Computed values

## tetragonal AlY$_2$Zn (space group P4/mmm, tetragonal)
GGA-PBEsol results
lowest q = 0 optical phonon frequency ν$_{opt}$ (minus sign if imaginary): 117.0 1/cm
ρ$_{ph}$(300 K) in the ab plane: 38.15 uOhm cm
e-ph resistivity at 300 K (I ∥ c): 41.41 uOhm cm
λ$_e$-ph: 0.340
conduction-electron mean free path at 300 K: 5.655 nm

## monoclinic CrCuTe$_4$ (space group P2/m, monoclinic)
PET-OMat-S (machine-learned potential) results
lowest q = 0 optical phonon frequency ν$_{opt}$ (minus sign if imaginary): 47.52 1/cm

## Be4CdZn3S8 (space group P3m1)
r²SCAN results
lowest q = 0 optical phonon frequency ν$_{opt}$ (minus sign if imaginary): 35.09 1/cm
average lattice thermal conductivity at 300 K: 12.94 W/m-K
lattice thermal conductivity perpendicular to the c axis at 300 K: 15.48 W/m-K
lattice thermal conductivity κ$_L$ along c at 300 K: 7.881 W/m-K
average lattice thermal conductivity of the isotopically pure crystal at 300 K: 13.59 W/m-K

## monoclinic HfS$_2$Se$_2$V (space group C2/m, monoclinic)
r²SCAN+rVV10 results
lowest q = 0 optical phonon frequency ν$_{opt}$ (minus sign if imaginary): 75.27 1/cm

## triclinic AuBrI$_5$Na$_2$Y (space group P1, triclinic)
r²SCAN results
lowest q = 0 optical phonon frequency ν$_{opt}$ (minus sign if imaginary): 26.67 1/cm

## tetragonal InPb (space group P4/mmm, tetragonal), with the lattice vectors of InSn
GGA-PBEsol results
lowest q = 0 optical phonon frequency ν$_{opt}$ (minus sign if imaginary): 42.24 1/cm

## cubic Ru$_3$W (space group Pm$\bar{3}$m, cubic)
r²SCAN results
lowest q = 0 optical phonon frequency ν$_{opt}$ (minus sign if imaginary): 113.7 1/cm
λ$_e$-ph: 0.682
conduction-electron mean free path at 300 K: 6.793 nm

## rhombohedral Pd$_5$Sn (space group R32, rhombohedral), with the lattice vectors of Au$_5$Sn
MACE-MPA-0 (machine-learned potential) results
lowest q = 0 optical phonon frequency ν$_{opt}$ (minus sign if imaginary): 35.57 1/cm

## orthorhombic AuBrRb$_2$ (space group Cmcm, orthorhombic)
WC results
lowest q = 0 optical phonon frequency ν$_{opt}$ (minus sign if imaginary): 21.26 1/cm

## rhombohedral Cd$_3$Te$_5$Zn$_2$ (space group R3m, rhombohedral), +1.5% strain applied along the [11$\bar{2}$0] axis
Stillinger-Weber (force field) results
lowest q = 0 optical phonon frequency ν$_{opt}$ (minus sign if imaginary): 29.05 1/cm

## Zr3ScAu4 (space group I4mm)
GGA-PBEsol results
lowest q = 0 optical phonon frequency ν$_{opt}$ (minus sign if imaginary): 63.01 1/cm

## tetragonal AgCuSc (space group I4mm, tetragonal)
PET-OMat-S (machine-learned potential) results
lowest q = 0 optical phonon frequency ν$_{opt}$ (minus sign if imaginary): 133.2 1/cm

## hexagonal La$_2$Ni$_3$Sn (space group P$\bar{6}$m2, hexagonal)
GGA-PBEsol results
lowest q = 0 optical phonon frequency ν$_{opt}$ (minus sign if imaginary): 37.40 1/cm

## AgBi3S6 (space group P-1)
GGA-PBEsol results
lowest q = 0 optical phonon frequency ν$_{opt}$ (minus sign if imaginary): 29.46 1/cm

## tetragonal Ag$_3$BaY$_2$ (space group P4/mmm, tetragonal)
GGA-PBEsol results
lowest q = 0 optical phonon frequency ν$_{opt}$ (minus sign if imaginary): 48.56 1/cm
ρ$_{ph}$(300 K) in the ab plane: 22.55 uOhm cm
e-ph resistivity at 300 K (I ∥ c): 54.77 uOhm cm
λ$_e$-ph: 0.401
conduction-electron mean free path at 300 K: 5.271 nm

## tetragonal lithium uranate (space group I4/mmm, tetragonal)
r²SCAN results
lowest q = 0 optical phonon frequency ν$_{opt}$ (minus sign if imaginary): -230.1 1/cm
average ε$_∞$: 3.829
polarization-averaged long-wavelength refractive index: 1.957
optical birefringence (extraordinary minus ordinary): -0.257